Simulation summary

Pb₃SSeTe [P3m1]
functional: DFT-r2SCAN
B0: 50 GPa

Ta₂Nb₃CN₄ [P3m1]
functional: MACE-MPA-0 (machine-learned potential)
B0: 363 GPa

Co₅Pd₃SiGe₃ [P3m1]
functional: MACE-MPA-0 (machine-learned potential)
B0: 160 GPa

rutile-type silicon dioxide
functional: PET-MAD-S 1.6 (machine-learned potential)
B0: 289 GPa
experiment: bulk modulus = 298 GPa (rutile, 300 K)

Li₂HfN₂ [P-3m1]
functional: DFT-PBEsol
B0: 144 GPa

MgCdGa₄O₈ [F-43m]
functional: GFN1-xTB (tight binding)
B0: 92 GPa

Au₂Bi [Fd-3m]
functional: DFT-PBEsol
B0: 123 GPa

InLiO [P4/mmm]
functional: MACE-MPA-0 (machine-learned potential)
B0: 72 GPa

Y₂CoAl₈ [P4/mmm]
functional: DFT-PBE
B0: 86 GPa

Sr₂ZrPbO₆ [P4/mmm]
functional: MACE-MPA-0 (machine-learned potential)
B0: 131 GPa

Li2TaSbO6 [R3]
functional: SevenNet-0 (machine-learned potential)
B0: 130 GPa

MnZn5O6 [Cm]
functional: rigid-ion Morse (force field)
remark: not the ground state
B0: 137 GPa